Simulation summary

Compound; Case; Functional; Shortest bond from adsorbate Si to surface Ru [Å]; Shortest bond from adsorbate H to surface Ru [Å]; Longest C-N bond length within the adsorbate [Å]; N-Si bond length within the adsorbate [Å]; Longest Si-H bond length within the adsorbate [Å]
SiH3N(CH3)2 adsorbed on Ru/Si-terminated CsCl-type RuSi(110) precovered with 3.1 PF3 per nm²; simulation cell of 0.97 nm² in the surface plane; rev-vdW-DF2; 2.41; 1.68; 1.47; 1.74; 1.81